crystal  space group  case  method  enthalpy of solution of Ga [eV]  dissolution energy of gallium at saturation [eV]  ΔV_rel(Ga) [Å3]  excess of the dissolution enthalpy at saturation over its element-referenced value [eV]
cubic PuGe3  Pm-3m, #221  single gallium impurity atom  r²SCAN  -0.35  -0.11  0.1  0.24